Computed values

Formula & Symmetry & Case & Functional & Remark & Result & experiment \\
\hline
tetragonal Br2Cs2Na2O & I4/mmm & - & PBE+D3(BJ) & doubtful & harmonic average of the effective mass of holes over crystal directions 1.088 m₀ & - \\
cubic BrCs & Pm-3m & constrained to the TlBr lattice & GGA-PBEsol & - & harmonic average of the effective mass of holes over crystal directions 0.701 m₀; isotropic shear modulus μ (Hill approximation) 23.05 GPa; E_VRH 60.05 GPa; single-crystal elastic constant C11 68.13 GPa; single-crystal elastic constant C12 42.02 GPa & unstrained BrCs (cubic, Pm-3m): shear modulus 8.8 GPa (polycrystal, 293 K), Young's modulus 23 GPa (293 K, polycrystal average from single-crystal data) \\